Simulation summary

At the VASP (rev-vdW-DF2) level, GeO2 (ATS topology) at T = 300 K and p = 6 bar (10% SF6 in N2, emptied to 0.02 bar) shows a share released of 12.4 %.